First-principles data

r2SCAN+rVV10 with HSE06 band edges gives Fm-3m Al(100) on Pm-3m KNiF3(100) (remark: this method failed a lab check: a barrier's change between two metals on one substrate) an electron barrier of 2.26 eV and a hole barrier of 3.98 eV. r2SCAN+rVV10 predicts that a tetragonal Bi₂O₂Se(101)/zircon-type ZrSiO₄(100) stack has a work of separation of 0.567 J/m², a shortest distance across of 1.98 Å and an interface dipole of -1.46 eV. r2SCAN+rVV10 predicts that P63/mmc Co(10-11) on Aea2 Si2CN4(100) has a shortest distance across of 2.05 Å and an interface dipole of -0.275 eV. r2SCAN+rVV10 with HSE06 band edges gives the rhombohedral RbNdS₂(10-14)/tetragonal CuInSe₂(110) heterointerface (remark: 4f levels left out) a valence offset (film less substrate) of -0.774 eV and a conduction offset (film less substrate) of 1.56 eV. r2SCAN+rVV10 predicts that a hexagonal Mg(10-10)/orthorhombic FeSi₂(110) stack has a shortest distance across of 2.55 Å and an interface dipole of -1.17 eV. r2SCAN+rVV10 predicts that a cubic GaN(110)/SiC(110) [F-43m] stack has a work of separation of 6.00 J/m², a shortest distance across of 1.79 Å and an interface dipole of -0.968 eV. r2SCAN+rVV10 predicts that a trigonal PtSe₂(0001)/hexagonal BeO(11-20) stack (remark: this method failed a lab check: work of separation) has a work of separation of 0.348 J/m². r2SCAN+rVV10 with HSE06 band edges predicts that I4/mmm Pt2Si(112) on Cc Cu2SiSe3(010) (remark: this method failed a lab check: a barrier's change between two metals on one substrate) has an electron barrier of 0.645 eV and a hole barrier of 0.769 eV.